Formula, Space group, Case, Theory, Remark, Result
CsScSe2 (cesium scandium selenide), C2/c, -, PBEsol, -, static relative permittivity 9
Mg3VRh4 intermetallic, P4/mmm, -, MACE-MPA-0 (machine-learned potential), without LO-TO splitting, top zone-centre optical mode 315 1/cm
Hg2S2Te3Zn3, Imm2, under uniaxial strain of -2% in the [100] direction, r2SCAN, without LO-TO splitting, top zone-centre optical mode 276 1/cm
MgCaScIn intermetallic, F-43m, -, AM05, -, lowest optical-branch frequency at the BZ center (negative for an imaginary mode) 126.2 1/cm
Al3As2BiGaSb, Cm, -, HSE06, -, ΔH_mix relative to GaAl3As2Sb2 (Cm) and GaAl3As2Bi2 (Cm) 1.695 meV/atom
GeK2Mg3P4, C222, -, PBEsol, doubtful, static relative permittivity 15
CsKPdSi2 (cesium potassium palladium silicide), P-6m2, -, HSE06, -, V/N 42 Å^3/atom
LaLu5WO12 (lanthanum lutetium tungsten oxide), P1, -, PET-OMAD-S (machine-learned potential), -, incompressibility 102 GPa